DFT results

Crystal; Space group; System; Theory; Electronic DOS in a window of about ±0.4 eV centered on the Fermi energy [states/eV per atom]
CaIn2Bi; P4/mmm; neutral In vacancy, 32-atom cell; r²SCAN+D3(BJ); 0.417
Nb2C; P-3m1; -; HSE06; 0.263
Al2CuPtRu2; Cmmm; neutral Ru on the Cu site (RuCu), 24-atom supercell; rev-vdW-DF2; 0.754
In3Se2; C2/m; -; r2SCAN; 0.282